Calculated properties

- hexagonal AlI5 (P6_3/mcm): r2SCAN meta-GGA width of the clear window above the lowest plasmon 1.37 eV, width of the hyperbolic range of photon energy 1.84 eV, chroma C* 38, lightness L* 66, redness a* -11, yellowness b* 37
- tetragonal SrCu2As2 (I4/mmm): r2SCAN meta-GGA width of the clear window above the lowest plasmon 0.00 eV, width of the hyperbolic range of photon energy 0.81 eV, chroma C* 18, lightness L* 81, redness a* -5, yellowness b* 17
- orthorhombic TlBaO3 (Imma): r2SCAN meta-GGA width of the clear window above the lowest plasmon 0.00 eV, width of the hyperbolic range of photon energy 0.00 eV, chroma C* 50, lightness L* 69, redness a* 0.00, yellowness b* 50
- monoclinic tetratitanium heptaoxide (C2/m): r2SCAN+rVV10 width of the clear window above the lowest plasmon 0.66 eV, width of the hyperbolic range of photon energy 1.22 eV, chroma C* 27, lightness L* 56, redness a* 6, yellowness b* 27
- half-Heusler MgNiSb (F-43m): r2SCAN meta-GGA width of the clear window above the lowest plasmon 0.00 eV, width of the hyperbolic range of photon energy 0.00 eV, chroma C* 42, lightness L* 52, redness a* 36, yellowness b* -20
- rhombohedral Ba2As (R-3m): r2SCAN+rVV10 width of the clear window above the lowest plasmon 0.15 eV, width of the hyperbolic range of photon energy 0.39 eV, chroma C* 4, lightness L* 58, redness a* -4, yellowness b* 1
- tetragonal Sr3Cu2O4Br2 (I4/mmm): r2SCAN meta-GGA width of the clear window above the lowest plasmon 0.00 eV, width of the hyperbolic range of photon energy 1.16 eV, chroma C* 5, lightness L* 36, redness a* 1, yellowness b* 5
- cubic Li2ZnGa (F-43m): r2SCAN meta-GGA width of the clear window above the lowest plasmon 0.27 eV, width of the hyperbolic range of photon energy 0.00 eV, chroma C* 50, lightness L* 72, redness a* 48, yellowness b* 16